Computed values

C40 TaSi2, ε_[11-20] = +2%, uniaxial
functional: HSE06
D(E) averaged from about 0.2 eV below to about 0.2 eV above EF: 0.251 states/eV per atom

Cu3Au5 (space group I4mm)
functional: PBEsol
D(E) averaged from about 0.2 eV below to about 0.2 eV above EF: 0.276 states/eV per atom

Cu4Ni3Ir (space group I4/mmm), P = 15 GPa
functional: GAM
D(E) averaged from about 0.2 eV below to about 0.2 eV above EF: 1.205 states/eV per atom
spin polarization around the Fermi energy: -64.33 %
largest local magnetic moment (spin contribution): 0.552 μB

perovskite NiLaO3 (space group R-3c), +3% (0001) biaxial strain
functional: r2SCAN
D(E) averaged from about 0.2 eV below to about 0.2 eV above EF: 0.336 states/eV per atom
E(ε) − E(0): 19.42 meV/atom
direction-averaged in-plane stress σip (positive for tension): 9.030 GPa

AuHfB4 (space group P6/mmm)
functional: MS2
D(E) averaged from about 0.2 eV below to about 0.2 eV above EF: 0.322 states/eV per atom

Hg3SnSe4 (space group I4/mmm)
functional: HLE17
D(E) averaged from about 0.2 eV below to about 0.2 eV above EF: 0.246 states/eV per atom

1T-ZrTe2 (space group P-3m1), +2% uniaxial strain along [11-20], other dimensions held
functional: LDA
D(E) averaged from about 0.2 eV below to about 0.2 eV above EF: 0.304 states/eV per atom
average Fermi velocity: 4.097 10⁵ m/s

BiAuOSe (space group P4/nmm), at the lattice parameters of AgBiOSe
functional: PBEsol
D(E) averaged from about 0.2 eV below to about 0.2 eV above EF: 0.079 states/eV per atom

Fe3MnB4 (space group Pmm2)
functional: HISS
D(E) averaged from about 0.2 eV below to about 0.2 eV above EF: 0.190 states/eV per atom
spin polarization around the Fermi energy: -34.02 %
largest local magnetic moment (spin contribution): 3.048 μB

AlAgPtRu (space group F-43m)
functional: WC
remark: doubtful: the average over energy may be far from the value at the Fermi level itself, and can even change the other way
D(E) averaged from about 0.2 eV below to about 0.2 eV above EF: 1.304 states/eV per atom

Mn2NiGa3 (space group P4/mmm)
functional: LAK
D(E) averaged from about 0.2 eV below to about 0.2 eV above EF: 0.440 states/eV per atom
spin polarization around the Fermi energy: 11.14 %
largest local magnetic moment (spin contribution): 3.016 μB

Ni3Pd2GeSi3 (space group Amm2), [010], [100] shear strain component = +1.2%
functional: TASK
remark: doubtful
D(E) averaged from about 0.2 eV below to about 0.2 eV above EF: 0.304 states/eV per atom

MoWP2Sb2 (space group Cm)
functional: SCAN
D(E) averaged from about 0.2 eV below to about 0.2 eV above EF: 0.186 states/eV per atom

Co4Ti3Mg (space group R-3m)
functional: rVV10+SOC
D(E) averaged from about 0.2 eV below to about 0.2 eV above EF: 0.524 states/eV per atom
largest local magnetic moment (spin contribution): 0.780 μB
maximum absolute m_orb over all atomic sites: 0.030 μB

In5Ru4Fe (space group P4/mmm), P = 10 GPa
functional: LDA
D(E) averaged from about 0.2 eV below to about 0.2 eV above EF: 1.101 states/eV per atom
spin polarization around the Fermi energy: -25.98 %
largest local magnetic moment (spin contribution): 1.739 μB

CuCoWNb (space group Pmm2), at the lattice parameters of NbWIrCu
functional: LDA
D(E) averaged from about 0.2 eV below to about 0.2 eV above EF: 0.804 states/eV per atom
average Fermi velocity: 3.207 10⁵ m/s